Computed values

SCAN predicts that PdFrH2 in No. 63 has a density of states within about 0.4 eV of the Fermi level of 0.124 states/eV per atom.
N12 gives Ta5VN6 in P-6 (remark: doubtful) a density of states within about 0.4 eV of the Fermi level of 0.164 states/eV per atom.